At the DFT (r2SCAN) level, Ca2Au7Al3 intermetallic (P2/m) shows a B0 of 102 GPa.
At the DFT (r2SCAN) level, Zr2IrZn16 intermetallic (R3m) shows a λ at the reflectance dip of 480 nm and a reflectance at the dip of 48 %.
According to r2SCAN+rVV10, 3R graphite (carbon) has an elastic constant C11 of 1104 GPa, an elastic constant C12 of 189 GPa, an elastic constant C13 of -4.6 GPa, an elastic constant C33 of 40.7 GPa, an elastic constant C44 of 5.0 GPa and an elastic constant C14 of 1.6 GPa.
According to DFT (r2SCAN), barium chromium nitride (Ba3CrN4) (Pnma) has a bulk modulus divided by modulus of rigidity of 2.69, a longitudinal sound velocity of 4.41 km/s, a transverse speed of sound of 2.20 km/s, a vm of 2.47 km/s, a θD of 279 K and a minimal lattice thermal conductivity (k_min) of 0.71 W/mK.
According to DFT (r2SCAN), Sr3Ge2Si2 (C2/m) has an interband contribution to ε2 at 3 eV of 14 and an interband contribution to ε2 at 5 eV of 6.6.
According to hybrid DFT (HSE06), silver chromium uranium selenide (Ag2Cr2USe6) (C2/m) has a theoretical min. direct gap of 0.89 eV.
At the r2SCAN+rVV10 level, calcium tin fluoride (CaSn2F6) (P-1) shows an elastic constant C44 of 12.9 GPa, an elastic constant C55 of 18.0 GPa, an elastic constant C66 of 15.3 GPa, an elastic constant C14 of -0.9 GPa, an elastic constant C15 of -0.6 GPa and an elastic constant C16 of -0.1 GPa.
At the r2SCAN+U level, Rb2VO(P2O7) (Pnma) shows a Nv at 300 K of 5.6e+20 per cm³, an energy separation to the next valence band of the same spin of 0.00 eV and an energy distance to the opposite-spin VBM of 1.49 eV.